compound & space group & method & result \\
\hline
Ti₂O₂(BO₃) & C2/c & PBE & volume 9.9 Å³ per atom \\
Tl₂HfF₆ & Fm3̄m & r²SCAN+rVV10 & shear modulus 6 GPa; Young's modulus 17 GPa \\